Simulation summary

| Crystal | Space group | Case | Functional | Remark | Result |
|---|---|---|---|---|---|
| C8H4As2 | P21/c | under an applied pressure of 2 GPa | HSE06+D3 | without LO-TO splitting | maximum zone-center phonon frequency (no LO-TO splitting) 3212 cm⁻¹ |
| ZrSSe | P63mc | at the lattice parameters of SnSSe | rev-vdW-DF2 | - | compression modulus 34 GPa |